Simulation summary

GLLB-SC gives ZnTl2F4 (I4/mmm) an electron band mass of 0.53 m₀. r2SCAN+rVV10 predicts that Co2TiGe (Fm-3m) has an electronic density of states near the Fermi level (within about 0.4 eV) of 0.217 states/eV per atom, a spin polarization near the Fermi level of 93.88 % and a maximum local spin moment of 1.182 μB. DFT-r2SCAN predicts that Al7Cd2Y3 (R-3m) has a calculated bandgap of 0.00 eV. DFT-r2SCAN gives zinc-blende BeSe (F-43m) (under biaxial strain of -3% in the (111) plane) a reciprocal of the direction-averaged inverse hole effective mass of 0.362 m₀, a ΔE vs. the undeformed cell of 20.40 meV per atom and a mean in-plane stress σ∥ (positive = tensile) of -6.582 GPa. DFT-HSE06 predicts that BaLaNO (Pca21) has a formation energy of -2.00 eV atom⁻¹. TASK predicts that Ra2SH2 (I4/mmm) has an electron band mass of 0.44 m₀. DFT-PBEsol predicts that AlPt3Fe2 (Cmmm) (spin polarization neglected) has a calculated bandgap of 0.00 eV. DFT-HSE06 gives Nb2LiKSe6 (R3) a calculated lowest direct band-gap energy E_dir of 1.460 eV.